Task: estimate the r2SCAN meta-GGA result for NZnZr2 (Cmcm).
Answer: energy below which phonons contribute half of the electrical resistivity at 77 K 12 meV

Task: estimate the r2SCAN meta-GGA result for ScSnZn (P63/mmc).
Answer: energy below which phonons contribute half of the electrical resistivity at 77 K 12 meV

Task: estimate the r2SCAN meta-GGA result for Pt2Mo-type Ni2V.
Answer: energy below which phonons contribute half of the electrical resistivity at 77 K 20 meV

Q: What does r2SCAN meta-GGA give for PdRuY2 (P4/mmm)?
A: The energy below which phonons contribute half of the electrical resistivity at 77 K is 13 meV.

Task: estimate the r2SCAN meta-GGA result for AgTi2 (I4/mmm).
Answer: energy below which phonons contribute half of the electrical resistivity at 77 K 11 meV

Task: estimate the r2SCAN meta-GGA result for La5P4S (Immm).
Answer: energy below which phonons contribute half of the electrical resistivity at 77 K 15 meV

Task: estimate the r2SCAN meta-GGA result for WP2 (C2/m).
Answer: energy below which phonons contribute half of the electrical resistivity at 77 K 18 meV

Task: estimate the r2SCAN meta-GGA result for Hf4BiAsP2 (P-6m2).
Answer: energy below which phonons contribute half of the electrical resistivity at 77 K 13 meV

Task: estimate the r2SCAN meta-GGA result for Heusler GaNi2Zr.
Answer: energy below which phonons contribute half of the electrical resistivity at 77 K 5.0 meV

Q: What does r2SCAN meta-GGA give for GeV7 (Pm-3)?
A: The energy below which phonons contribute half of the electrical resistivity at 77 K is 21 meV.

Task: estimate the r2SCAN meta-GGA result for Al2Mg (I41/amd).
Answer: energy below which phonons contribute half of the electrical resistivity at 77 K 19 meV

Task: estimate the r2SCAN meta-GGA result for CaIr2Si2 (I4/mmm).
Answer: energy below which phonons contribute half of the electrical resistivity at 77 K 16 meV